- Mo3OsBe8 (space group No. 156): DFT (r2SCAN) 450 nm reflectance 58 %, 550 nm reflectance 55 %, 633 nm reflectance 59 %, 650 nm reflectance 59 %
- Co5Pt (space group No. 189): DFT (r2SCAN) 450 nm reflectance 66 %, 550 nm reflectance 70 %, 633 nm reflectance 69 %, 650 nm reflectance 69 %
- Y6SbTe3Se2 (space group No. 12): r2SCAN+rVV10 450 nm reflectance 21 %, 550 nm reflectance 21 %, 633 nm reflectance 31 %, 650 nm reflectance 37 %
- AuZn5 (space group Cm): DFT (r2SCAN) 450 nm reflectance 76 %, 550 nm reflectance 72 %, 633 nm reflectance 71 %, 650 nm reflectance 71 %
- Y2Au4Zn3In (space group P-4m2): DFT (r2SCAN) 450 nm reflectance 42 %, 550 nm reflectance 60 %, 633 nm reflectance 75 %, 650 nm reflectance 76 %
- UIn3 (space group No. 221): DFT (r2SCAN) 450 nm reflectance 62 %, 550 nm reflectance 66 %, 633 nm reflectance 66 %, 650 nm reflectance 65 %
- YPt2Al3 (space group No. 191): DFT (r2SCAN) 450 nm reflectance 49 %, 550 nm reflectance 53 %, 633 nm reflectance 59 %, 650 nm reflectance 61 %
- Ca2Lu2Sn2O (space group No. 139): DFT (r2SCAN) 450 nm reflectance 44 %, 550 nm reflectance 41 %, 633 nm reflectance 36 %, 650 nm reflectance 36 %
- Co4GaS8 (space group No. 216): DFT (r2SCAN) 450 nm reflectance 41 %, 550 nm reflectance 42 %, 633 nm reflectance 42 %, 650 nm reflectance 42 %
- CrRh2Zn (space group No. 123): DFT (r2SCAN) 450 nm reflectance 57 %, 550 nm reflectance 64 %, 633 nm reflectance 63 %, 650 nm reflectance 64 %
- YbIn2 (space group No. 194): DFT (r2SCAN) 450 nm reflectance 61 %, 550 nm reflectance 66 %, 633 nm reflectance 63 %, 650 nm reflectance 61 %
- Ba2PtIrN2 (space group No. 47): DFT (r2SCAN) 450 nm reflectance 32 %, 550 nm reflectance 37 %, 633 nm reflectance 46 %, 650 nm reflectance 47 %